First-principles data

Calculations on the (11-20) surface of ordered Cd0.5Zn0.5O in R3m (6.9 Å film) with hybrid DFT (HSE06) yield an ionization potential (IP) of 6.7 eV.

Calculations on a sheet of InGaSeTe in P3m1 (2 layers) with PBE+D3(BJ) (remark: doubtful) yield an ionization potential (IP) of 5.2 eV.

With DFT-PBEsol, we obtain for the point defect H(i)[0] in Pt (27-atom cell, from the pure elements) (remark: doubtful: it includes the strain energy of another functional's geometry) a defect formation energy of 0.2 eV.

Calculations on the point defect V(Rb)[0] (site 2 of 2) in Rb2Sn2O3 in R-3m (28-atom cell, from the pure elements) with DFT-PBEsol (remark: doubtful: it includes the strain energy of another functional's geometry) yield a defect formation energy of 2.5 eV.